## WMoS2Se2 [P-6m2, #187], -1.5% (0001) biaxial strain
PET-OMat-S+D3(BJ) (machine-learned potential) results
strain energy per atom: 6.570 meV/atom
mean biaxial stress (tension positive): -3.860 GPa

## V2Se8I [I422, #97], -0.75% [110] uniaxial strain
PBE results
strain energy per atom: 0.055 meV/atom
stress along the uniaxial loading direction (positive for tension): -0.111 GPa

## barium titanium oxide [Amm2, #38], +3% biaxial strain in (001), no Poisson relaxation
LDA results
strain energy per atom: 25.47 meV/atom
mean biaxial stress (tension positive): 10.51 GPa

## C40 moly disilicide, +3.6% (0001) biaxial strain
PET-OMAD-S (machine-learned potential) results
strain energy per atom: 34.71 meV/atom
mean biaxial stress (tension positive): 10.79 GPa

## InGaScAlO6 [R3, #146], -0.5% [0001] uniaxial strain
CHGNet 0.3.0 (machine-learned potential) results
strain energy per atom: 0.143 meV/atom
stress along the uniaxial loading direction (positive for tension): -0.858 GPa

## La4FeCuO8 [Cmmm], +1.6% biaxial strain in the (010) plane
PET-OMat-S (machine-learned potential) results
strain energy per atom: 6.578 meV/atom
mean biaxial stress (tension positive): 4.402 GPa

## CdHgSSe [P3m1, #156], +1.5% [11-20] uniaxial strain
LDA results
strain energy per atom: 0.680 meV/atom
stress along the uniaxial loading direction (positive for tension): 0.591 GPa

## Hf2SnGeO8 [Immm, #71], +0.5% (100) biaxial strain
PBEsol results
strain energy per atom: 0.660 meV/atom
mean biaxial stress (tension positive): 1.767 GPa

## AlB5N6 [P-62m], -1.5% uniaxial strain along [1-100]
PET-OMat-S+D3(BJ) (machine-learned potential) results
strain energy per atom: 4.447 meV/atom
stress along the uniaxial loading direction (positive for tension): -10.06 GPa

## B2 MnPd [Pm-3m, #221], -1% [001] uniaxial strain
PET-OMat-S (machine-learned potential) results
strain energy per atom: -0.099 meV/atom
stress along the uniaxial loading direction (positive for tension): 0.126 GPa

## MnSnSe3 [R3, #146], -2% [0001] uniaxial strain
MACE-MPA-0 (machine-learned potential) results
strain energy per atom: 1.422 meV/atom
stress along the uniaxial loading direction (positive for tension): -0.907 GPa

## K5CuSb2 [R-3m], +1.2% biaxial strain in the (0001) plane
LDA results
strain energy per atom: 1.601 meV/atom
mean biaxial stress (tension positive): 0.623 GPa

## CsTiICl2 [P4/mmm, #123], -0.75% [100] uniaxial strain
PET-OMat-S (machine-learned potential) results
strain energy per atom: 0.099 meV/atom
stress along the uniaxial loading direction (positive for tension): -0.151 GPa

## ordered GaSe0.25S0.75 [P3m1, #156], -0.8% (0001) biaxial strain
PBE+D3(BJ) results
strain energy per atom: 1.330 meV/atom
mean biaxial stress (tension positive): -1.051 GPa

## ordered Sn0.25Si0.75S2 [C2, #5], +5.4% [010]/[001] shear strain
PBE results
strain energy per atom: 5.005 meV/atom
τ: 1.200 GPa

## Sc3In2N5 [I4/mmm], +0.5% biaxial strain in the (001) plane
PBE results
strain energy per atom: 0.612 meV/atom
mean biaxial stress (tension positive): 1.604 GPa